* reaction Al(C2H5)2(Cp)* → Al(C2H5)2* + (Cp)* on Al-terminated RuAl(100): r2SCAN+rVV10//rev-vdW-DF2 (remark: this method puts whole depositions too far uphill) surface reaction energy ΔE, each adsorbate in its own cell 0.16 eV